Computed values

According to CHGNet 0.3.0+D3(BJ) (machine-learned potential), tetragonal HfO2 (space group P42/nmc) (+2% biaxial strain in the (110) plane, other dimensions held) has an energy relative to the unstrained structure of 12.75 meV per atom and a ⟨σ_∥⟩ (tension positive) of 8.688 GPa. According to DFT-PBEsol, tetragonal YSc2AlN4 (space group I-4m2) (-0.75% biaxial strain in the (001) plane) has an energy relative to the unstrained structure of 1.784 meV per atom and a ⟨σ_∥⟩ (tension positive) of -3.194 GPa. At the DFT-PBE level, a sheet of ordered W0.5Mo0.5O3 (+1.5% biaxial strain in its plane) shows an energy relative to the unstrained structure of 3.734 meV per atom and an avg. in-plane σ_2D (tension > 0) of 2.465 N/m. At the PET-OMat-S (machine-learned potential) level, monoclinic InGaAlN3 (space group Cm) (+2.4% biaxial strain in the (010) plane, other dimensions held) shows an energy relative to the unstrained structure of 16.64 meV per atom and a ⟨σ_∥⟩ (tension positive) of 8.213 GPa. According to SevenNet-l3i5 (machine-learned potential), rhombohedral BAlNP (space group R3m) (+2% biaxial strain in the (0001) plane) has an energy relative to the unstrained structure of 9.289 meV per atom and a ⟨σ_∥⟩ (tension positive) of 6.271 GPa. According to Tersoff (force field), trigonal ordered Ge0.625Si0.375 (space group P3m1) (+0.5% uniaxial strain along [11-20]) has an energy relative to the unstrained structure of 0.246 meV per atom and a stress along the uniaxial loading direction (positive for tension) of 0.726 GPa. According to optB88-vdW, GeSiO4 (space group I-4) (-3% biaxial strain in the (001) plane, other dimensions held) (remark: doubtful: it includes the strain energy of another functional's geometry) has an energy relative to the unstrained structure of 2.012 meV per atom. According to AM05, orthorhombic Ba2ZrTiO6 (space group Pmm2) (-1.5% biaxial strain in the (001) plane) (remark: doubtful: it includes the strain energy of another functional's geometry) has an energy relative to the unstrained structure of -1.813 meV per atom. According to SevenNet-l3i5 (machine-learned potential), orthorhombic BaAg2ZrTe4 (space group Cmm2) (+3% uniaxial strain along [100], other dimensions held) has an energy relative to the unstrained structure of 3.060 meV per atom and a stress along the uniaxial loading direction (positive for tension) of 0.955 GPa. At the PET-OMat-S (machine-learned potential) level, a sheet of WAsBr (+0.5% biaxial strain in its plane) shows an energy relative to the unstrained structure of 0.406 meV per atom and an avg. in-plane σ_2D (tension > 0) of 0.381 N/m. At the PBE+D3 level, rhombohedral MgZnSn2O6 (space group R3) (-2% biaxial strain in the (0001) plane) shows an energy relative to the unstrained structure of 10.07 meV per atom and a ⟨σ_∥⟩ (tension positive) of -6.942 GPa. At the DFT (LDA) level, a sheet of HfZrSn2Se8 (+1.2% uniaxial strain along a shortest lattice vector) shows an energy relative to the unstrained structure of 0.745 meV per atom and a uniaxial membrane stress (negative in compression) of 0.663 N/m.